DFT results

clean W(110) compared with amorphous SiO₂ with an OH density of 4.1 nm⁻², initial uptake of MoCl5 after the inhibitor pentanenitrile (100 Pa; a layer with a one-molecule gap in each cell wherever it stays), P_prec = 10 Pa
functional: transition-state theory on optB88-vdW//r2SCAN+rVV10 (no better than guessing on published processes)
remark: r2SCAN+rVV10 missed its lab check on sticking probabilities; first steps on ideal surfaces, not a film's selectivity; one patch of a glass that a learned potential made; the slab has a lower form; this approach missed its lab check on selectivity; uptake on SiO2 may be too low; uptake on W(110) may be too high
log10 of the relative uptake rate on W(110) versus SiO₂ at 250 °C: 0.0
log10 of the relative uptake rate on W(110) versus SiO₂ at 400 °C: 0.4
log10 of the relative uptake rate on W(110) versus SiO₂ at 550 °C: 1.0